Calculated properties

tetragonal ScRh2Si2 (space group No. 139), Pt-for-Rh substitution (Pt(Rh)), substitution level 1/10 by r2SCAN → substitution energy 0.2 eV
tetragonal dimagnesium germanide (Mg2Ge) (space group No. 129), Cd-for-Mg substitution (Cd(Mg)) (12-fold site), substitution level 1/16 by r2SCAN → substitution energy 0.5 eV
CaFePN (space group P4/nmm), Na substituting for Ca, 1 in 8 by PET-OMat-S (machine-learned potential) → substitution energy 2.2 eV
Bi<sub>3</sub>Se<sub>4</sub> (bismuth selenide) (space group R-3m, No. 166), substitutional Al on the Bi site (site 2 of 2), 1 in 12 by vdW-DF3-opt1 (remark: doubtful: it includes the strain energy of another functional's geometry) → substitution energy -0.4 eV
ZnGaNO (space group Pca21), Ti substituting for Ga, 1 in 8 by SOGGA (remark: doubtful: it includes the strain energy of another functional's geometry) → substitution energy -1.2 eV
Sn3Si4Ge7 (space group Imm2), Al substituting for Si (site 4 of 4), 1 in 8 by PBEsol → substitution energy 0.1 eV
orthorhombic iron disilicide, Be-for-Si substitution (Be(Si)) (site 2 of 2), substitution level 1/16 by BEEF-vdW (remark: doubtful: it includes the strain energy of another functional's geometry) → substitution energy 1.3 eV
tetragonal lead diselenide (PbSe2) (space group No. 140), N-for-Se substitution (N(Se)), substitution level 1/16 by SevenNet-0 (machine-learned potential) → substitution energy 2.1 eV
6R-tantalum(IV) sulfide, Ge-for-S substitution (Ge(S)) (site 3 of 4), substitution level 1/16 by PET-OMAD-S (machine-learned potential) (remark: doubtful: it includes the strain energy of another functional's geometry) → substitution energy 3.1 eV
monoclinic barium iridium trioxide (BaIrO3) (space group No. 15), Ca-for-Ba substitution (Ca(Ba)) (10-fold site), substitution level 1/6 by PBEsol → substitution energy 0.2 eV
rhombohedral Sb2Se2Te (space group No. 166), Al-for-Sb substitution (Al(Sb)), substitution level 1/26 by r²SCAN+D3(BJ) → substitution energy -1.2 eV
tetragonal CaNbPd6 (space group No. 123), La-for-Ca substitution (La(Ca)), substitution level 1/4 by HSE06 (remark: doubtful) → substitution energy -1.1 eV
triclinic CuInBrI3 (space group No. 1), Cd-for-In substitution (Cd(In)), substitution level 1/5 by HSE06 (remark: doubtful: it includes the strain energy of another functional's geometry) → substitution energy 1.3 eV
rhombohedral MgNi4Ga3 (space group No. 166), Si-for-Ga substitution (Si(Ga)) (8-fold site), substitution level 1/12 by PBEsol → substitution energy -0.4 eV
trigonal InB2P2As (space group No. 156), Sb-for-As substitution (Sb(As)), substitution level 1/4 by optB88-vdW (remark: doubtful: it includes the strain energy of another functional's geometry) → substitution energy 0.7 eV
CaPtGe (space group P31m), Sn substituting for Ge, 1 in 9 by MACE-MPA-0 (machine-learned potential) → substitution energy -0.2 eV